Computed values

AuScBaS3 (Cmcm, no. 63), substitutional Ag impurity at the Au site, substituted fraction x = 1/6
functional: r²SCAN
unit-cell parameter a: 3.994 Å
lattice parameter b: 13.65 Å
unit-cell edge length c: 10.08 Å
⟨d⟩ from the doped site to its 4 NNs: 2.480 Å
lattice volume change on a per-atom basis: 0.093 %

Cr3InMg2S8 (R-3m, no. 166), substitutional vanadium impurity at the Cr site, substituted fraction x = 1/6
functional: r²SCAN
remark: not the ground state
unit-cell parameter a: 7.282 Å
unit-cell edge length c: 18.11 Å
⟨d⟩ from the doped site to its 6 NNs: 2.464 Å
lattice volume change on a per-atom basis: 0.371 %

Hf2TiSe4Te2 (Cm)
functional: r2SCAN+D3(BJ)
unit-cell parameter a: 19.53 Å
lattice parameter b: 3.751 Å
unit-cell edge length c: 6.434 Å
volumetric mass density: 6.876 g/cm³
average nearest-neighbor distance ⟨dNN⟩: 2.654 Å
interaxial angle β in the conventional cell: 90.24 °

V2Nb3Ta2N7 (P3m1, no. 156)
functional: r²SCAN
unit-cell parameter a: 2.900 Å
unit-cell edge length c: 19.69 Å

ZrGeO4 (I41/a), P substituting for Ge, 1 in 10
functional: r²SCAN
unit-cell parameter a: 4.877 Å
unit-cell edge length c: 10.59 Å
⟨d⟩ from the doped site to its 4 NNs: 1.554 Å
lattice volume change on a per-atom basis: 0.127 %

BiPbPO5 (P-1, no. 2), substitutional As impurity at the P site, substituted fraction x = 1/6
functional: HSE
unit-cell parameter a: 5.999 Å
lattice parameter b: 7.021 Å
unit-cell edge length c: 7.043 Å
⟨d⟩ from the doped site to its 4 NNs: 1.685 Å
lattice volume change on a per-atom basis: 1.118 %

Al5Ga2N7 (R3m, no. 160)
functional: r²SCAN
unit-cell parameter a: 3.116 Å
unit-cell edge length c: 53.45 Å

La5Co2Te (Fmmm), Ni substituting for Co, 1 in 8
functional: GGA-PBEsol
remark: doubtful: the cells may differ in a second way, such as a distortion that only some of them made, so their differences needn't come from the stated change
unit-cell parameter a: 10.94 Å
lattice parameter b: 11.52 Å
unit-cell edge length c: 13.44 Å
⟨d⟩ from the doped site to its 9 NNs: 3.054 Å
lattice volume change on a per-atom basis: 0.971 %